DFT results

[PET-OMAD-S (machine-learned potential)] Zn6HgCdS8 [No. 156], +6.75% shear deformation between [11-20] and [1-100]: energy relative to the unstrained cell = 7.651 meV/atom, shear stress = 1.767 GPa
[PET-MAD-S 1.6 (machine-learned potential)] GeSi2O6 [No. 5], (001)-plane biaxial strain: -2%: energy relative to the unstrained cell = 2.834 meV/atom, mean in-plane stress, positive in tension = -1.787 GPa
[MACE-MPA-0 (machine-learned potential)] Al6N5P [No. 8], (001)-plane biaxial strain: -3%: energy relative to the unstrained cell = 18.91 meV/atom, mean in-plane stress, positive in tension = -8.550 GPa
[SevenNet-0 (machine-learned potential)] ordered Ge0.25Si0.75 [No. 10], biaxially strained by -2.4% in the (100) plane, cell otherwise fixed: energy relative to the unstrained cell = 16.00 meV/atom, mean in-plane stress, positive in tension = -5.364 GPa
[GFN1-xTB (tight binding)] ordered In0.6Al0.4P [No. 119], (001)-plane biaxial strain: +1%: energy relative to the unstrained cell = 1.167 meV/atom, mean in-plane stress, positive in tension = 0.767 GPa
[PET-OMAD-S (machine-learned potential)] ordered NiGe0.5Si0.5 [No. 31], uniaxial strain ε = -1% along [100]: energy relative to the unstrained cell = 0.187 meV/atom, uniaxial stress, positive in tension = -0.471 GPa
[SevenNet-l3i5 (machine-learned potential)] CoRu7 [No. 123], uniaxial strain ε = +0.8% along [001]: energy relative to the unstrained cell = 0.393 meV/atom, uniaxial stress, positive in tension = 1.177 GPa
[PET-OMat-S+D3(BJ) (machine-learned potential)] Ga6In2Se5S3 [No. 156], (0001)-plane biaxial strain: -0.75%: energy relative to the unstrained cell = 0.945 meV/atom, mean in-plane stress, positive in tension = -0.844 GPa